Simulation summary

N on O's site next to Y on Hf's site in monoclinic HfO2 (P21/c) (charge +3, spin 1/2, on the O site with 3 Hf at a mean 2.08 Å, about C1 symmetry, nucleus: Hf with 7 O at 2.03 to 2.31 Å, 3.08 Å from the atom with the most spin) was studied in r2SCAN on HSE06 geometries (remark: the isotropic part lacks core polarization), where its isotropic hyperfine coupling constant of ¹⁷⁷Hf equals 22.7 MHz and its ¹⁷⁷Hf anisotropic hyperfine parameter b (A∥ = a + 2b) equals 1.97 MHz.